SrBi2PbO6 (R3) / PBEsol / hole effective mass (harmonic mean over directions): 5.647 m_0 / median optical excitation energy: 5.192 eV
AlZn2CuTe4 (Ama2) / SevenNet-0 (machine-learned potential) / volume: 28.8 Å³ per atom
GaZn2AlNi3 (C2/m) / PBEsol / volume: 12.9 Å³ per atom
CuNa6S4 (P63mc) / PBEsol / formation enthalpy: -0.89 eV/atom
Sn4S2OSe3Te2 (Pm), biaxially strained by +1.6% in the (001) plane / LDA / calculated electronic band gap: 0.00 eV
CH4N2Se (Pmc21) / HSE06+D3 / calculated electronic band gap: 4.02 eV
Al2B6N5P3 (P3m1) / TM / median optical excitation energy: 7.150 eV
GaSc2F9 (P-3m1), -3.6% uniaxial deformation along [0001] / r2SCAN / volume: 15.3 Å³ per atom
praseodymium oxysulphide (P-3m1), biaxially strained by +1.5% in the (11-20) plane / SevenNet-l3i5 (machine-learned potential) / total energy per atom referenced to zero strain: 4.485 meV atom⁻¹ / average in-plane stress (tensile positive): 2.461 GPa
NiCoPt4 (P4/nmm), sheared by +4.5% between the [110] and [001] axes / PET-OMat-S (machine-learned potential) / total energy per atom referenced to zero strain: 8.774 meV atom⁻¹ / shearing stress: 4.450 GPa
Ti3FeRh2 (P4/mmm) / r2SCAN / density of electronic states g(E) within roughly 0.2 eV on either side of the Fermi level: 0.815 states/eV per atom
BiSnAg (P4/nmm) / HSE12+SOC / calculated electronic band gap: 0.00 eV
MgSn2O3 (C2/m), -3% biaxial strain in the (001) plane / r2SCAN+D3(BJ) / hole effective mass (harmonic mean over directions): 0.823 m_0 / total energy per atom referenced to zero strain: 17.59 meV atom⁻¹ / average in-plane stress (tensile positive): -5.792 GPa
PbSr3O4 (Pm-3m) / HSE06 / calculated minimum vertical band gap: 2.171 eV / hole effective mass (harmonic mean over directions): 0.178 m_0
SnNiRhCeSb (P4/nmm) / r2SCAN (remark: doubtful: the cell isn't fully relaxed) / volume: 20.2 Å³ per atom
MnMg2IBr5 (Cm), FM ordering / PBEsol+SOC / largest single-site spin moment (m_max): 4.388 μB / largest absolute orbital contribution to an atom's magnetic moment: 0.013 μB
Zn2SrK2Se3S (P1), P1-ordered, unlike-pair fraction 44% / HSE06 / calculated electronic band gap: 2.67 eV
InPt5Co4 (P4/mmm) / PBEsol+DMFT / largest long-lived d-shell local moment in the paramagnetic state: 1.481 μB / max. d-shell μ_inst: 1.861 μB / QP mass enhancement: 3.478
AgRh7 (Fm-3m), biaxially strained by +2.4% in the (001) plane / optB86b-vdW / calculated electronic band gap: 0.00 eV
low-temperature orthorhombic NiLa2O4, at 5 GPa / PBEsol / net magnetic moment μ: 0.08 μB per atom
HgSnPbSe3 (P21/m) / SevenNet-0 (machine-learned potential) / volume: 31.2 Å³ per atom
W3S2Se2Te2 (P3m1), at 1 GPa / r2SCAN+rVV10 / calculated minimum vertical band gap: 1.671 eV
ordered CaSn0.5Si0.5P2 (I-4), in the unit cell of Cd2SnSiP4 / WC / calculated minimum vertical band gap: 1.501 eV
ordered Mg0.2Zn0.8Se0.4Te0.6 (R3m), -2% uniaxial deformation along [11-20] / r2SCAN / length of lattice vector a: 4.239 angstrom / unit-cell edge length c: 52.48 angstrom / calculated density: 5.114 g cm⁻³ / mean nearest-neighbor separation: 2.551 angstrom / shortest Se nearest-neighbour distance: 2.450 angstrom / first-shell Se bond distance (max.): 2.555 angstrom
Cu3Ti2 (Cmcm) / MACE-MPA-0 (machine-learned potential) / lowest ω_opt(Γ) (< 0 if imaginary): 77.93 cm⁻¹
RhV3Hf2 (R-3m) / HSE06 / formation enthalpy: -0.41 eV/atom
GaLaTeSe (Pm) / PBEsol / average electron effective mass: 0.43 m_0
Mn2Ag5Sb (I4mm) / PBEsol / volume: 17.1 Å³ per atom
Hf3SSe3Te2 (P3m1) / LDA / density of electronic states g(E) within roughly 0.2 eV on either side of the Fermi level: 0.216 states/eV per atom
C18H10Cl2N2 (P21/c) / rVV10 / formation enthalpy: -0.11 eV/atom
CaAsP (Pna21) / r2SCAN / average electron effective mass: 0.79 m_0
CsSbH (C2/m) / r2SCAN / bulk elastic modulus: 9 GPa